Computed values

[r²SCAN] AgCo4InSe8 (space group F-43m): G = 37 GPa, Young's modulus (Y) = 98 GPa
[r2SCAN+D4] AsScTe (space group Pnma): G = 50 GPa, Young's modulus (Y) = 123 GPa
[r²SCAN] MnPd7 (space group Fm-3m): G = 57 GPa, Young's modulus (Y) = 155 GPa
[r²SCAN] CuHfZr2 (space group Cmcm): G = 31 GPa, Young's modulus (Y) = 85 GPa
[GGA-PBEsol] Nb5Rh (space group Cmmm): G = 67 GPa, Young's modulus (Y) = 182 GPa
[r2SCAN+U] GaGeSbO6 (space group P42nm): G = 124 GPa, Young's modulus (Y) = 315 GPa
[r2SCAN+rVV10] Ga2GeSe (space group P-4m2): G = 37 GPa, Young's modulus (Y) = 94 GPa
[r²SCAN] Sc3Se (space group Cmcm): G = 48 GPa, Young's modulus (Y) = 119 GPa
[r²SCAN] SrCaPt (space group P21/c): G = 16 GPa, Young's modulus (Y) = 40 GPa
[r²SCAN] B2GeNb5 (space group I4/mcm): G = 149 GPa, Young's modulus (Y) = 365 GPa
[r²SCAN] K3O6SbSr2 (space group C2/m): G = 37 GPa, Young's modulus (Y) = 95 GPa
[r²SCAN] InLa3Te6 (space group Cmc21): G = 17 GPa, Young's modulus (Y) = 44 GPa